Crystal & Space group & Theory & Result \\
\hline
orthorhombic Al2 Ge1 Pt5 & Pbam & r2SCAN & Pt–Ge nearest-neighbor distance 2.49 Å; Pt–Al nearest-neighbor distance 2.56 Å \\
BaZn4Sn12 & Im-3 & r2SCAN & Zn–Sn nearest-neighbor distance 2.75 Å; Ba–Sn nearest-neighbor distance 3.71 Å \\
BaAg2Ga2 & I4/mmm & r2SCAN & NN Ga–Ga separation 2.55 Å; Ag–Ga nearest-neighbor distance 2.71 Å; Ba–Ag nearest-neighbor distance 3.47 Å \\
Ni2InGa2 & P-3m1 & r2SCAN & Ni–Ga nearest-neighbor distance 2.38 Å; Ni–In nearest-neighbor distance 2.55 Å \\
orthorhombic Al5 Cu1 Pd1 Sr1 & Imm2 & r2SCAN & Cu–Al nearest-neighbor distance 2.35 Å; Pd–Al nearest-neighbor distance 2.40 Å; Sr–Cu nearest-neighbor distance 3.23 Å \\
orthorhombic Hf1 Rh1 Zr2 & Cmcm & r2SCAN & Hf–Rh nearest-neighbor distance 2.69 Å; Zr–Rh nearest-neighbor distance 2.69 Å \\
orthorhombic Ga1 Mg2 Rh3 & Cmmm & r2SCAN & Rh–Ga nearest-neighbor distance 2.56 Å; Mg–Rh nearest-neighbor distance 2.65 Å \\
cubic Cd1 Cl6 K2 V1 & Fm-3m & r²SCAN+U+rVV10 & V–Cl nearest-neighbor distance 2.47 Å; Cd–Cl nearest-neighbor distance 2.58 Å; K–Cl nearest-neighbor distance 3.57 Å \\